| Compound | System | Method | Remark | Ru 3d binding-energy shift from gaseous RuO₄ (Fermi-level reference for the solid, vacuum-level reference for the gas) [eV] | Ru 3d BE shift vs. the mean BE inside the defect-free electrode [eV] |
|---|---|---|---|---|---|
| a-SiO₂ between two Ru(0001) contacts (1.1 extra O/nm²) | Ru atom (bonded to 11 Ru at 2.64 to 2.73 Å and 1 Al at 2.77 Å; bonded to the added Al; 2.0 Å into the electrode from the electrode's outer plane) at Al on Ru's site (in the electrode's outer plane) in a stack | r2SCAN ΔSCF | atoms' shifts narrowly missed their lab check; one small model of the interface | -15.29 | -0.16 |